Computed values

r2SCAN meta-GGA run on Hf2ZrN in Cmmm, (100) surface, ending in Hf2ZrN over Hf2ZrN finished: work function = 4.09 eV
HSE06 hybrid DFT run on B1 MgO, N_O–V_Mg complex (remark: N_O–v_Mg(+3) can rearrange into a lower defect; N_O–v_Mg can rearrange into a lower defect) finished: binding energy (positive if they attract) (N_O(+3) + v_Mg(0) → N_O–v_Mg(+3)) = 5.13 eV
HSE06 hybrid DFT run on In2Se2S in I41md, Se on In's site finished: transition level above valence band (+1/0) = 0.79 eV, transition level below conduction band (+1/0) = 1.56 eV, transition level above valence band (0/-1) = 1.13 eV, transition level below conduction band (0/-1) = 1.22 eV, transition level above valence band (-1/-3) = 1.90 eV, transition level below conduction band (-1/-3) = 0.46 eV
r2SCAN meta-GGA run on Sc4PtAg2In in R-3m, (10-11) facet, top layer half a plane of In, then Sc finished: tensile surface stress averaged over directions = 1.2 N/m